compound, space group, system, method, work function [eV], experiment
GaGeSb (10-10) surface, "P-3m1, #164", "top layer 2 Ga, then GeSb", r2SCAN+rVV10, 3.99, -
FeZn13, C2/m, "(001) surface, ending in Zn over Zn", DFT (r2SCAN), 4.09, -
La4SiAs2 (110) surface, "I-42d, #122", "top layer LaAs, then 2 La", r2SCAN+rVV10, 2.90, -
V2Zr (0001) surface, "P63/mmc, #194", "top layer Zr, then V", DFT (r2SCAN), 3.44, -
Zr3Ti3SiAs2, P-62m, "(11-20) surface, ending in Ti over 2 Zr", DFT (r2SCAN), 3.88, -
Ga3Fe3Mn2 (100) surface, "Pmmm, #47", "top layer Mn2Fe2, then FeGa3", DFT (r2SCAN), 4.20, -
Mo2Y2C3 (31-1) surface, "C2/m, #12", "top layer Mo, then Y2C3", DFT (r2SCAN), 3.47, -
ordered Zr0.5Ti0.5N (001) surface, "P4/mmm, #123", "top layer ZrN, then TiN", DFT (r2SCAN), 2.00, -
Co4HfSc3 (011) surface, "Pmmm, #47", "top layer a half layer of ScCo, then ScCo and HfCo", DFT (r2SCAN), 3.23, -
Nb4PdCo2Se12 (20-1) surface, "C2/m, #12", "top layer Se, then Se and Se", r2SCAN+rVV10, 5.49, -
TiW, Amm2, "(011) surface, ending in Ti over Ti and 2 W", DFT (r2SCAN), 3.29, -
Ca2Cu6P5, I4/mmm, "(001) surface, ending in half a plane of P over 2 Cu, P and Ca", DFT (r2SCAN), 5.69, -
diamond cubic Sn (111) surface, -, "top layer Sn, then Sn", DFT (r2SCAN), 4.54, "Sn (phase not stated): work function 4.42 eV (polycrystal, less well substantiated, contact potential difference)"
orthorhombic Cu2GeSe3, Imm2, "(011) surface, ending in half a plane of Cu over Se", DFT (r2SCAN), 4.82, -
In4Te3Se, P2/c, "(010) surface, ending in In2Te2 over In2TeSe", r2SCAN+rVV10, 4.31, -
Al2Zn2Ba (001) surface, "I4/mmm, #139", "top layer Ba, then Zn", DFT (r2SCAN), 2.29, -
Ga2Pd5Y (001) surface, "I4/mmm, #139", "top layer Ga, then 2 Pd", DFT (r2SCAN), 4.37, -
MgCu2-type Pt2Ba (110) surface, -, "top layer BaPt, then Pt", DFT (r2SCAN), 2.11, -
Mn3Ge5 (100) surface, "P-4n2, #118", "top layer Ge (out of 3 Ge), then Ge, Ge, 2 Ge (out of 3 Ge), 6 Mn and 3 Ge", DFT (r2SCAN), 4.48, -
Sn3Ce (110) surface, "Pm-3m, #221", "top layer a half layer of CeSn, then 2 Sn", DFT (r2SCAN), 3.48, -
Cu6Ca5O12 (120) surface, "P2/c, #13", "top layer 5 O, then 2 O", DFT (r2SCAN), 4.24, -
EuPt2, Fd-3m, "(100) surface, ending in 2 Pt over Eu", DFT (r2SCAN), 4.33, -
Be2Nb (110) surface, "Fd-3m, #227", "top layer Be, then NbBe", DFT (r2SCAN), 4.74, -
Fe6Ge2Si (11-20) surface, "P-62m, #189", "top layer 2 Fe, then Ge2Si", DFT (r2SCAN), 4.16, -